Calculated properties

compound	observed	theory	remark	ω_max(Γ) with LO-TO splitting [cm-1]
δ-titanium(III) nitride	-	r2SCANh	the same as without the splitting, since it is a metal in r²SCANh	536
wurtzite cadmium(II) selenide	zone-centre LO phonon 213.9 cm⁻¹ (wurtzite, E1, Raman)	revPBE	-	185
spinel zinc cobaltite	-	HSE06+D3	-	766
β-dipotassium sulfate	-	revPBE+D3	-	1142